DFT results

Q: What does r2SCAN give for Nb4V2C3 [P31m, No. 157]?
A: The cell parameter a is 5.293 Å, the c lattice constant is 4.846 Å, the density is 7.197 g/cm3 and the average distance from each atom to its closest neighbor is 2.105 Å.

Task: estimate the r2SCAN result for ScCuSi [P63/mmc, No. 194] (-0.8% (0001) biaxial strain) (remark: without LO-TO splitting).
Answer: highest optical phonon frequency at Γ 375 cm-1

Q: What does r2SCAN give for Hf3WO8 [Immm, No. 71] (remark: doubtful)?
A: The b-axis lattice constant is 6.774 Å, the c lattice constant is 6.845 Å and the mean distance d_avg of the 6 nearest atoms from the Hf site is 2.088 Å.

Q: What does r2SCAN+rVV10+SOC give for PbHgS2 [Amm2, No. 38]?
A: The formation energy per atom is -0.29 eV/atom.